Compound	Symmetry	Method	Result	measured
LiOH·3H2O	P1	r2SCAN+rVV10	heat of formation -1.19 eV per atom	-
LuCu2ScS4	P3m1	HSEsol	V/N 18.5 A^3/atom	-
CaLaF5	P4/mmm	r²SCAN	heat of formation -4.32 eV per atom	-
ferroelectric LiNbO3	R3c	r2SCANh	calculated direct band gap 4.96 eV; density 4.68 g/cm3; energy relative to competing phases -28 meV atom⁻¹	smallest direct gap 3.8 eV (single crystal, optical absorption), density 4.64 g/cm³ (trigonal, X-ray density)
Lu5IrSb3	P63/mcm	r²SCAN	heat of formation -0.94 eV per atom	-
Mn6Ru2Zn	I4/mmm	r²SCAN	maximum on-site magnetic moment 3.68 μ_B; spontaneous magnetization 0.00 T; modulus of the electron spin polarization P(E_F) 0.0 %; energy gain of the FM state over the most stable alternative spin configuration -294 meV per magnetic atom	-
K2CuFeCl6	P4/mnc	r2SCAN+rVV10	total magnetic moment per atom 0.00 μ_B/atom	-
Ti3Pt4Sb4	Amm2	r²SCAN	density 9.98 g/cm3; energy relative to competing phases 21 meV atom⁻¹; crystal binding energy relative to isolated atoms 5.12 eV per atom	-